{"formula": "InGaZnO₄ in the amorphous phase", "case": "O atom (neighbours Zn at 1.91 Å (which has 4 O), In at 2.05 Å (5 O), In at 2.07 Å (6 O), Zn at 2.44 Å (4 O); 2.58 Å from the defect) at an O vacancy holding two H (charge 0; as two H on metals; the missing O was bonded to 2 In, 1 Ga and 1 Zn; nearest metals Ga at 2.1 Å, In at 2.2 Å, Zn at 2.3 Å, In at 2.5 Å and Zn at 3.2 Å)", "xc": "HSE06 ΔSCF on r2SCAN geometries", "remark": "not checked against measurements; a learned potential made the glass", "EB(O 1s) − ⟨EB(O 1s, defect-free film)⟩ [eV]": -0.81}